| Compound | System | Method | Remark | Fermi level above the 4H-SiC VBM at which charge states 0 and -1 have equal formation energy [eV] |
|---|---|---|---|---|
| a Si vacancy with N in place of C beside it near the interface of nitrided SiO2 on the polar faces of 4H-SiC | 3.2 Å into the 4H-SiC from interface 1, the Si face, (0001), of 4H-SiC against nitrided SiO2 | TASK | one site in one model; a broken-symmetry spin state; the same calculation in HSE06 missed its lab check | 1.08 |